Task: estimate the r2SCAN result for BiLuO4 (No. 14) (uniaxial strain ∥ [001]: +0.5%).
Answer: volume 13.1 Å3/atom

Task: estimate the r2SCAN result for Mo8Cr (I4/mmm).
Answer: volume 15.2 Å3/atom

Task: estimate the r2SCAN result for Ga4V5 (No. 139) (biaxial ε∥ = +1.5%, (001) plane).
Answer: volume 14.2 Å3/atom

Task: estimate the SevenNet-0+D3(BJ) (machine-learned potential) result for TaLu2LaO7 (No. 63) (biaxial ε∥ = +0.75%, (001) plane).
Answer: volume 13.4 Å3/atom

Q: What does r2SCAN give for PdNi11V2Ca2 (No. 139)?
A: The volume is 12.6 Å3/atom.

Task: estimate the PBEsol result for MnAl (No. 123) (biaxial ε∥ = +2.4%, (001) plane) (remark: not the ground state).
Answer: volume 12.6 Å3/atom

Task: estimate the HISS result for Ni4Ru5Nb3 (No. 47) (biaxial ε∥ = -2%, (100) plane).
Answer: volume 12.8 Å3/atom

Task: estimate the PBEsol result for Ti3C2As (No. 194) (biaxial ε∥ = -2%, (10-10) plane).
Answer: volume 11.6 Å3/atom

Task: estimate the PET-OMat-S (machine-learned potential) result for Al2Fe7 (No. 164) (external pressure of 10 GPa).
Answer: volume 11.0 Å3/atom

Task: estimate the r2SCAN-L result for InGa3AsSb3 (P3m1).
Answer: volume 29.1 Å3/atom

Task: estimate the SOGGA result for Zn2Nb3 (No. 139).
Answer: volume 16.2 Å3/atom

Q: What does rev-vdW-DF2 give for MoTa2S4Se2 (No. 187) (biaxial ε∥ = -1.5%, (0001) plane)?
A: The volume is 19.7 Å3/atom.